crystal  space group  method  C33 [GPa]  C44 [GPa]
Ga$_{4}$SSe$_{3}$  P3m1  PBE+D3(BJ)  38.71  9.43